{"compound": "ZrGe3O8", "space_group": "P2", "method": "DFT-PBEsol", "electron effective mass [m₀]": 0.37}
{"compound": "ZnCd4Se2S2Te", "space_group": "C2", "method": "DFT (r2SCAN)", "electron effective mass [m₀]": 0.11}
{"compound": "CaLaPTe", "space_group": "R3m", "method": "DFT (LDA)", "electron effective mass [m₀]": 0.35}
{"compound": "In2SiS2Se", "space_group": "P-1", "method": "r2SCAN+rVV10", "remark": "doubtful", "electron effective mass [m₀]": 0.42}
{"compound": "TeSe5", "space_group": "C2", "method": "DFT-PBEsol", "remark": "doubtful: the gap is so narrow that the bands may be inverted", "electron effective mass [m₀]": 0.06}
{"compound": "ZrHfSSe3", "space_group": "Cm", "method": "r2SCAN+D3(BJ)", "remark": "doubtful", "electron effective mass [m₀]": 0.50}
{"compound": "Sn2HfF8", "space_group": "C2/m", "system": "sheet, 1 layer", "method": "HISS", "electron effective mass [m₀]": 0.89}
{"compound": "Pb2ZnO2Cl2", "space_group": "C2/m", "method": "TASK", "electron effective mass [m₀]": 0.50}
{"compound": "W6Lu3LaO24", "space_group": "P1", "method": "DFT (r2SCAN)", "electron effective mass [m₀]": 3.03}
{"compound": "Fe4AsP3Se4", "space_group": "P1", "method": "DFT (r2SCAN)", "electron effective mass [m₀]": 1.88}
{"compound": "Ga2Mg2S5", "space_group": "P-3m1", "system": "sheet, number of layers: 1", "method": "r2SCAN+rVV10", "electron effective mass [m₀]": 0.21}
{"compound": "KNaLiAu3P2", "space_group": "R3m", "method": "vdW-DF-cx", "remark": "doubtful: the gap is so narrow that the bands may be inverted", "electron effective mass [m₀]": 0.24}
{"compound": "Sc5AgSeS7", "space_group": "R3m", "method": "DFT-PBEsol", "electron effective mass [m₀]": 0.61}
{"compound": "Pt3Hf2S7Se3", "space_group": "Cm", "system": "sheet, number of layers: 1", "method": "rVV10", "electron effective mass [m₀]": 0.48}
{"compound": "Ag3Sc3TeSe5", "space_group": "P31m", "method": "DFT-PBEsol", "electron effective mass [m₀]": 0.44}
{"compound": "LuInI6", "space_group": "C2", "method": "DFT (LDA)", "remark": "doubtful", "electron effective mass [m₀]": 0.55}
{"compound": "NbOBr2", "space_group": "P-1", "method": "rev-vdW-DF2", "electron effective mass [m₀]": 0.83}
{"compound": "Pb4GeSe5", "space_group": "I4", "method": "DFT-PBEsol", "electron effective mass [m₀]": 0.39}
{"compound": "Sb2S3", "system": "sheet", "method": "DFT (LDA)", "electron effective mass [m₀]": 0.19}
{"compound": "TlScGeBr6", "space_group": "P312", "method": "hybrid DFT (HSE06)", "electron effective mass [m₀]": 2.65}
{"compound": "Mg6Hg3SeS5Te3", "space_group": "P31m", "method": "AK13", "electron effective mass [m₀]": 0.30}
{"compound": "PbSnCs2Se6", "space_group": "P1", "method": "MGGAC", "remark": "doubtful", "electron effective mass [m₀]": 0.67}
{"compound": "SnHgCu2Se3S", "space_group": "Cm", "method": "hybrid DFT (HSE06)", "electron effective mass [m₀]": 0.07}
{"compound": "W6S8TeSe3", "space_group": "Cm", "method": "rev-vdW-DF2", "electron effective mass [m₀]": 0.44}
{"compound": "ScSCl", "space_group": "Pmmn", "system": "sheet, number of layers: 1", "method": "r2SCAN+D3(BJ)", "electron effective mass [m₀]": 1.08}
{"compound": "SrCa4O5", "space_group": "C2/m", "method": "DFT (r2SCAN)", "remark": "doubtful", "electron effective mass [m₀]": 0.56}
{"compound": "CaMgAgGaSe4", "space_group": "I-4", "method": "DFT (LDA)", "electron effective mass [m₀]": 0.15}
{"compound": "Sn2BO3Br", "space_group": "P321", "method": "LAK", "electron effective mass [m₀]": 0.77}
{"compound": "ScY2N3", "space_group": "P-3m1", "method": "r2SCAN+SOC", "electron effective mass [m₀]": 0.21}
{"compound": "1T-PtS2", "method": "HSE06+D3", "electron effective mass [m₀]": 0.32}
{"compound": "NaLiTaNbTe4", "space_group": "C2/m", "method": "DFT-PBEsol", "remark": "doubtful", "electron effective mass [m₀]": 0.45}
{"compound": "SrMg2F6", "space_group": "P-31m", "method": "BLYP", "electron effective mass [m₀]": 0.54}